Computed values

A pair made of a Si substitutional on Hf and a vacancy on the O sublattice in HfO2 [Pca21] (charge +1, spin 1/2, on the O site with 4 Hf at a mean 2.18 Å, about C1 symmetry, nucleus: Hf with 7 O at 2.06 to 2.24 Å, 3.77 Å from the atom with the most spin) was studied in HSE (remark: the electron may be partly the host's own), where its net spin on the atom (in its Voronoi cell) equals 0.005 electrons and its net d spin on the atom (in its PAW sphere) equals 0.005 electrons.
Within DD-PBE0 on HSE06 geometries, a pair made of a F substitutional on C and a vanadium substitutional on Si in 4H-SiC [P63mc] (4H polytype, charge +3, spin 1/2, on the quasi-cubic site of C and the quasi-cubic site of Si, about C1 symmetry, nucleus: V with 4 C at 1.89 to 2.18 Å and 3 Si at 2.56 to 2.62 Å, part of the defect and with the most spin) is found to have a net spin on the atom (in its Voronoi cell) of 0.932 electrons.